Benchmark for kasolite (PbUSiO6·H2O)

Density. Calculations give 6.47 g/cm³ with DFT (r2SCAN). Measurements give 6.5 g/cm³ (kasolite, natural mineral).